Simulation summary

With DFT-HSE06, we obtain for O on C's site in 4H-SiC in P63mc (4H polytype, charge +1, spin 1/2, on the hexagonal site of C, about Cs symmetry, nucleus: C with 4 Si at 1.88 to 1.90 Å, 4.59 Å from the atom with the most spin, mean of 2 alike) an isotropic HFCC for ¹³C of 18.4 MHz, an axial component b of the carbon-13 hyperfine tensor (A∥ = a + 2b) of 0.99 MHz, a Voronoi atomic spin population ρ of 0.012 electrons, a net s-electron spin within the atom's projector augmented-wave sphere of 0.003 electrons and a p contribution to the site's PAW-sphere spin magnetisation of 0.005 electrons.
With PBEsol on HSE06 geometries, we obtain for the (Vac_C–O_C) defect complex in diamond (C) (charge -2, spin 1, about Cs symmetry, nucleus: C with 4 C at 1.54 to 1.55 Å, 5.14 Å from the atom with the most spin, mean of 2 alike) an isotropic HFCC for ¹³C of 12.4 MHz, an axial component b of the carbon-13 hyperfine tensor (A∥ = a + 2b) of 1.68 MHz and a Voronoi atomic spin population ρ of 0.026 electrons.